Calculations on neutral interstitial H in TaLa₆O₁₂ (No. 148) (38 atoms per supercell, pure elements as reference) with PBEsol yield a defect formation energy of -2.05 eV.
With PBEsol, we obtain for the (010) surface of Sr2CaIr (Pnma) (14.5 Å film) a calculated energy band gap of 0.00 eV.